{"compound": "theta-alumina", "system": "vacancy-vacancy pair (V(Al)–V(O)), charge 0, spin 1/2, on the Al site with 4 O at a mean 1.77 Å and the O site with 3 Al at a mean 1.83 Å, about Cs symmetry, nucleus: Al with 6 O at 1.88 to 1.96 Å, part of the defect, 3.6 Å from the atom with the most spin", "method": "hybrid DFT (HSE06)", "²⁷Al C_Q [MHz]": 6.45, "quadrupole asymmetry parameter": 0.45, "∫(ρ↑ − ρ↓) dV over the atom's Voronoi cell [electrons]": 0.000}
{"compound": "wurtzite aluminum nitride", "system": "O-vacancy pair (O(N)–V(N)), charge +1, spin 1/2, about Cs symmetry, nucleus: Al with 2 N at 1.88 Å and 1 O at 1.99 Å, with the most spin", "method": "DD-PBE0 on HSE06 geometries", "²⁷Al C_Q [MHz]": 15.5, "∫(ρ↑ − ρ↓) dV over the atom's Voronoi cell [electrons]": 0.228}